First-principles data

r2SCAN, for the best-conducting or the mean polarisation run on Ga2PtZr2 [P4/mbm] finished: energy of the first plasmon for the polarisation of highest conductivity or averaged over polarisations = 15.09 eV